DFT results

compound; space group; system; theory; remark; result
amorphous In-Ga-Zn oxide (In:Ga:Zn = 2:1:3); -; O atom (neighbours Zn at 1.96 Å (which has 4 O), In at 2.17 Å (6 O), In at 2.20 Å (6 O), In at 2.22 Å (6 O)), defect-free, quenched sample 1; HSE06 ΔSCF on r²SCAN geometries; "not checked against measurements; a learned potential made the glass"; core-level O 1s binding-energy shift (relative to its element's mean in the defect-free film) 0.21 eV
the reaction AlH(acac)* → Al(acac)* + H* on Mo(110); -; acac: acetylacetonate; optB88-vdW//rev-vdW-DF2; "the same calculation in rev-vdW-DF2 missed its lab check; no saddle, as the path falls straight to the products"; energy of the proposed path's top above the adsorbed reactant 0.18 eV
interstitial N2 molecule in amorphous In-Ga-Zn oxide (In:Ga:Zn = 3:1:1); -; cavity-adjacent position occupied in the 0 charge state by molecular N2, with a 2.62 Å In–N bond and the second N uncoordinated by metal, ε_F at the CBM, chemical potential taken from N2 gas; hybrid DFT (HSE06); "a learned potential made the glass; not checked against measurements; without dispersion; one site in one model"; formation energy (charge 0) 1.44 eV
GaAs (gallium arsenide); F-43m; [210] tensile deformation with full transverse and shear relaxation; DFT (r2SCAN); -; transverse strain (along [001], at 30% tensile strain) -16.5 %
gaseous Ru(acac)(CO)2; -; name: (acetylacetonato)dicarbonylruthenium; ωB97X-D3(BJ); -; "Ru-O distance (center to ligand) 2.062 Å; Ru-C distance (center to ligand) 1.874 Å; C-Ru-C angle 91 degrees; smallest C-Ru-O angle 91 degrees; largest C-Ru-O angle 179 degrees; O-Ru-O angle 88 degrees"
(11-22) twin boundary in WC-type MoP; -; -; DFT (PBEsol); not checked against measurements; grain boundary energy 0.971 J/m²
polar orthorhombic (space group No. 29) Hf0.5Zr0.5O2 co-substituted with Ga (3.12% of cation sites) and Sc (3.12% of cation sites) plus compensating O-site vacancies (1.56% of O sites); -; zero external stress, single Hf15Zr15GaScO63 SQS cell, concerted ferroelectric switching via tetragonal geometry; DFT (r2SCAN); "the same calculation in r2SCAN+rVV10 missed its lab check; real films switch at far lower fields"; "intrinsic coercive field from the path's steepest slope (forward) 11.8 MV/cm; intrinsic coercive field from the path's steepest slope (backward) 7.7 MV/cm"
Ru(PF2)(PF3)* dissociation into Ru(PF3)* and PF2* on Ru(0001); -; -; RPBE//rev-vdW-DF2; "this method puts whole depositions too far uphill; a bond is so stretched that an adsorbate may be little more than its pieces; a ligand is bound by another atom than usual"; reaction energy (each species adsorbed separately) -0.02 eV
TiO2 (anatase, 8 f.u.) with Ti partially replaced by 1 Sc and 1 V; -; energetically most favorable arrangement found, stress-free cell (P-42m); r²SCAN+rVV10; not checked against measurements; "share of O in the valence band edge 0.97; share of V in the conduction band edge 0.74; share of Ti in the conduction band edge 0.11; share of O in the conduction band edge 0.08; share of Sc in the conduction band edge 0.06"
the reaction Al(CH3)3* → Al(CH3)2* + CH3* on Al-terminated θ-CuAl2(001) precovered with 4.1 CH3 per nm²; -; 1.46 nm² cell; RPBE//rev-vdW-DF2; "the surface itself rearranges; the saddle has no imaginary mode on a rigid slab"; activation barrier from the adsorbed reactant 0.46 eV
dried amorphous SiO2 with 1.4 × 10¹⁴ free OH/cm² and strained, exposed surface Si; -; "reaction HfCl4 → HfCl3* + Cl* at a full inhibitor layer of aniline (bound by aniline → C6H6N* + H*; 1.4 per nm²), less one molecule per cell,, at a gas pressure of 10 Pa, in a 1.45 nm² simulation cell"; transition-state theory on HSE06-D3(BJ)//r²SCAN+rVV10; "not checked against measurements; one patch of a glass that a learned potential made; the slab has a lower form; with estimated vibrations"; "log10 of the net rate per site in s⁻¹, ignoring competing reactions (150 °C) 4.2; log10 of the net rate per site in s⁻¹, ignoring competing reactions (250 °C) 4.1; log10 of the net rate per site in s⁻¹, ignoring competing reactions (350 °C) 4.1"
trigonal Te; P3121; H on Te's site, with the pure elements as reservoirs; r²SCAN+rVV10 with HSE06 band edges; "an unsure finite-size correction; not checked against measurements"; "formation energy with Fermi level in mid gap 1.04 eV; most stable charge with Fermi level in mid gap -1 e"
gas-phase dissociation ZnH(hmds)⁺ → ZnH⁺ + hmds; -; hmds: bis(trimethylsilyl)amido; ωB97M-V//ωB97X-D3(BJ); not checked against measurements; dissociation energy at 0 K 3.79 eV
one Ir adatom on Ir(111) with substitutional Ge at x = 0.25 in the first atomic layer; -; -; transition-state theory on r²SCAN+rVV10; "not checked against measurements; the adatom is metastable, as it's lower once it enters or rearranges the surface; the adatom is partly embedded, or the surface buckles under it; the added element's arrangement is assumed"; "rate per path of hopping in the easiest direction (25 °C) 720 s⁻¹; rate per path of hopping in the easiest direction (100 °C) 65000 s⁻¹; rate per path of hopping in the easiest direction (250 °C) 1.1e+07 s⁻¹; rate per path of hopping in the easiest direction (400 °C) 1.9e+08 s⁻¹"
perovskite (SrHfO3)_8 containing 1 Hf-site Ta and 1 O-site N; -; stress-free P1 cell, most stable ordering found, pseudocubic frame with a ≤ b ≤ c, single-domain state at 0 K, strain held fixed; r²SCAN+rVV10 with PBEsol's Born charges and ε∞; "not checked against measurements; the cell is polar, so this may be a frozen ferroelectric's response"; "permittivity between fields of ±1 MV/cm (along a) 31.0; polarization induced by 1 MV/cm (along a, in the stiffer sense) 2.66 μC/cm²; energy density stored at 1 MV/cm (along a, in the stiffer sense) 1.32 J/cm³; polarization induced by 1 MV/cm (along a, in the softer sense) 2.66 μC/cm²; energy density stored at 1 MV/cm (along a, in the softer sense) 1.34 J/cm³"
first transition state in the aqueous oxidation of the Si-Si bond of Si(OH)-Si under the dimer of a nine-atom cage cut from Si(100) and capped with H (a cluster model of silicon) by peracetic acid; -; "3 further explicit waters, etchant at 1 mol/L, multistep oxidation; at this point: Si-O forms and 2 H transfers"; ωB97M-V/SMD//B3LYP-D4; -; "Si-Si Wiberg bond order (bond to the leaving group) 0.87; intrinsic atomic orbital charge on the central Si 0.72 e; intrinsic atomic orbital charge on the leaving Si 0.15 e; Si-O Wiberg bond order (forming bond) 0.36"